Computed values

An O atom (bonded to 1 Si at 1.86 Å, 2 Hf at 2.19 to 2.43 Å and 2 Ti at 2.42 to 2.43 Å; bonded to the added Si; 1.3 Å outside the electrode's outer plane that the polarization points towards) at Si on Ti's site (in the electrode's outer plane that the polarization points towards) in a stack of TiN(111)/o-Hf0.5Zr0.5O2/TiN(111) capacitor with 5.6 excess O atoms/nm² was studied in PBEsol ΔSCF on r²SCAN geometries (remark: atoms' shifts narrowly missed their lab check; one small model of the interface; the oxide has a head-to-head domain wall), where its ΔE_B(O 1s) relative to the same atom in the defect-free system equals 0.38 eV, its initial-state O 1s binding energy shift relative to the same atom in the defect-free structure equals 0.17 eV and its final-state contribution to the O 1s core-level shift relative to the same atom without the defect equals 0.21 eV.
Within r²SCAN ΔSCF, an O atom (of a hydroxyl; neighbours Ga at 1.86 Å (which has 4 O), Zn at 2.05 Å (4 O); H at 0.983 Å; 0.98 Å from the defect) at interstitial H (charge -1; as a hydroxyl; nearest metals Ga at 2.4 Å, Zn at 2.4 Å, Zn at 2.8 Å, Zn at 3.0 Å and Zn at 3.1 Å) in amorphous Ga-Zn mixed oxide with a molar Ga-to-Zn ratio of 1:5 (remark: a learned potential made the glass; metals trap two of the electrons, and in HSE06 such forms are almost never as stable as charge +1; includes a lasting rearrangement of the glass; without the cell's charged background, about 0.2 eV higher per unit of positive charge) is found to have an O 1s core-level shift (CLS) from the mean O binding energy in the pristine film of 1.44 eV.